{"compound": "clean GaN(11-20)", "system": "neutral O atom on N's site, 1.14 nm² cell", "method": "RPBE//r2SCAN+rVV10", "remark": "r2SCAN+rVV10 missed its lab check; may include the trapping of the dopant's carrier; the dopant has lost some of that site's bonds", "segregation energy from the fifth atomic layer to the second atomic layer (negative if favourable) [eV]": -0.60}